With HSE06, we obtain for the complex formed by a missing selenium atom and nitrogen incorporated on the selenium sublattice (v_Se–N_Se) in 2H-WSe2 (space group No. 194) (2H polytype, at the measured lattice, charge 0, C1 but nearly C3v symmetry) a mean distance from N to 3 W neighbours (for the defect's N) of 1.942 Å.